Computed values

Within rev-vdW-DF2, Ge1 Sn1 Te2 (space group Pmc2₁) is found to have an average volume per atom of 30.0 Å3/atom. Within PBEsol, Sr2NbPbO6 (space group P4/mmm) (at 12 GPa) is found to have an average volume per atom of 13.8 Å3/atom. A free-standing 2D crystal of Mo1 S2 (+2.4% biaxial strain in its plane) was studied in PBEsol, where its E_vac − E_CBM equals 4.57 eV. Within LDA, rock-salt TiN (+3.6% biaxial strain in the (001) plane) (remark: without LO-TO splitting) is found to have a highest optical phonon frequency at Γ of 587 1/cm. Li2 Mn1 O8 V3 (space group R3m) (at 8 GPa) was studied in WC, where its net spin moment equals 0.57 μ_B/atom. Within PBEsol, Ge3 N8 Si2 Sn1 (space group Pm) is found to have a unit-cell edge length a of 7.968 Å, a b-axis length of 3.076 Å, a unit-cell edge length c of 8.070 Å, a mass density of 4.843 g/cm3, a mean nearest-neighbour distance of 1.791 Å and a conventional unit-cell parameter β of 118.9 deg. zinc-blende AlAs (space group F-43m) was studied in PW91 (remark: doubtful: it includes the strain energy of another functional's geometry), where its relative energy E_rel (reference: Pa-3 structure) equals -155.3 meV per atom. Cu1 La1 S1 Te1 (space group P2₁/c) was studied in PBEsol, where its calculated E_g equals 0.34 eV.